compound  system  theory  remark  Hirshfeld magnetic moment of Sc [μB]  total spin magnetic moment [μB]
single Sc atom on freestanding pristine monolayer HfSe₂ in the 1T phase  where it lands  r2SCAN+rVV10  the spin state depends on the k-mesh  0.45  3